Simulation summary

With r²SCAN, we obtain for TmIn3Al8P12 [P1] a theoretical density of 3.41 g/cm^3 and an energy relative to competing phases of 73 meV per atom.
With PBEsol, we obtain for Y$_{16}$Hf$_{15}$AsO$_{56}$ [R$\bar{3}$m] a theoretical density of 7.51 g/cm^3 and an energy relative to competing phases of 60 meV per atom.
Calculations on double perovskite Ca₂MnWO₆ with r2SCAN+U yield a theoretical density of 5.72 g/cm^3 and an energy relative to competing phases of -17 meV per atom.
Calculations on CeInSb$_2$ [C222$_1$] with r2SCAN+rVV10 yield a theoretical density of 7.25 g/cm^3, an energy relative to competing phases of 31 meV per atom, a cohesive energy of 3.90 eV per atom and a DOS at the Fermi level of 0.40 per eV per atom.
With r2SCAN+rVV10, we obtain for Ag$_8$Hg$_3$Sn$_4$NbSe$_{16}$ [P1] a theoretical density of 6.30 g/cm^3, an energy relative to competing phases of 88 meV per atom and a cohesive energy of 3.12 eV per atom.
Calculations on delafossite SmCuO$_2$ with HSE06 yield a theoretical density of 6.18 g/cm^3 and an energy relative to competing phases of -16 meV per atom.
Calculations on ZnTe [F-43m] with r²SCAN yield a theoretical density of 5.60 g/cm^3, an energy relative to competing phases of -403 meV per atom and a cohesive energy of 2.43 eV per atom. Experiment gives it a density of 5.636 g/cm³ (300 K) and a cohesive energy of 2.25 eV per atom (298 K).
With r2SCAN+U, we obtain for CaCrTi(PO4)3 [R3c] a theoretical density of 3.09 g/cm^3 and an energy relative to competing phases of -5 meV per atom.
With r²SCAN, we obtain for Zr$_5$OsIr$_2$ [Amm2] a theoretical density of 11.08 g/cm^3, an energy relative to competing phases of 50 meV per atom, a cohesive energy of 7.03 eV per atom and a DOS at the Fermi level of 0.81 per eV per atom.
With r2SCAN+U, we obtain for LiMn(CO3)2 [P-1] a theoretical density of 3.25 g/cm^3 and an energy relative to competing phases of -18 meV per atom.
With r2SCAN+rVV10, we obtain for In$_2$MoO$_6$ [P321] a theoretical density of 6.43 g/cm^3, an energy relative to competing phases of 20 meV per atom and a cohesive energy of 5.13 eV per atom.
Calculations on hexagonal lithium iodide with r2SCAN+rVV10 yield a theoretical density of 3.46 g/cm^3, an energy relative to competing phases of -937 meV per atom and a cohesive energy of 2.90 eV per atom. Experimentally, LiI (Fm-3m) has a density of 4.06 g/cm³ (activated scintillator) and a cohesive energy of 128 kcal/mol (six-coordinate structure).
With r²SCAN, we obtain for Mn$_{13}$Ge$_2$ [C2/m] a theoretical density of 6.68 g/cm^3, an energy relative to competing phases of 34 meV per atom, a cohesive energy of 3.37 eV per atom and a DOS at the Fermi level of 0.58 per eV per atom.
Calculations on Cu$_3$PSe$_2$S$_2$ [Cmm2] (spin polarization neglected) with r²SCAN yield a theoretical density of 4.08 g/cm^3 and a cohesive energy of 3.35 eV per atom.
With r²SCAN, we obtain for Sc$_5$Hf$_5$Ge$_6$ [Amm2] a theoretical density of 8.24 g/cm^3, an energy relative to competing phases of 31 meV per atom, a cohesive energy of 5.50 eV per atom and a DOS at the Fermi level of 0.70 per eV per atom.
With r2SCAN+rVV10, we obtain for MgHgTe2 [I-42d] a theoretical density of 5.86 g/cm^3, an energy relative to competing phases of 15 meV per atom and a cohesive energy of 2.47 eV per atom.
Calculations on Ca$_4$Ga$_3$Ge [Pmm2] with r²SCAN yield a theoretical density of 3.55 g/cm^3, an energy relative to competing phases of 22 meV per atom, a cohesive energy of 3.20 eV per atom and a DOS at the Fermi level of 0.50 per eV per atom.
Calculations on YBiO4 [P2/c] with r²SCAN yield a theoretical density of 7.61 g/cm^3, an energy relative to competing phases of -7 meV per atom and a cohesive energy of 5.14 eV per atom.
Calculations on GdTiO$_3$Cl [C2/m] with r2SCAN+U yield a theoretical density of 5.22 g/cm^3 and an energy relative to competing phases of -15 meV per atom.
Calculations on La$_5$Au$_2$ [C2/c] with r²SCAN yield a theoretical density of 7.82 g/cm^3, an energy relative to competing phases of 24 meV per atom, a cohesive energy of 4.30 eV per atom and a DOS at the Fermi level of 1.03 per eV per atom.
Calculations on Li$_4$Fe$_3$Cr$_3$Nb$_2$O$_{16}$ [Cm] with r2SCAN+U yield a theoretical density of 4.57 g/cm^3 and an energy relative to competing phases of 28 meV per atom.
With r²SCAN, we obtain for CoPt$_8$ [I4/mmm] a theoretical density of 20.00 g/cm^3, an energy relative to competing phases of -7 meV per atom, a cohesive energy of 5.65 eV per atom and a DOS at the Fermi level of 1.05 per eV per atom.
With r²SCAN, we obtain for MnRu$_4$Ga$_3$ [I4/mmm] a theoretical density of 10.38 g/cm^3, an energy relative to competing phases of -1 meV per atom, a cohesive energy of 4.95 eV per atom and a DOS at the Fermi level of 0.70 per eV per atom.
With r²SCAN, we obtain for TiGe [Pnma] a theoretical density of 6.28 g/cm^3, a cohesive energy of 4.91 eV per atom and a DOS at the Fermi level of 0.218 per eV per atom. Measurements on TiGe (orthorhombic, Pmm2) find a density of 5.86 g/cm³.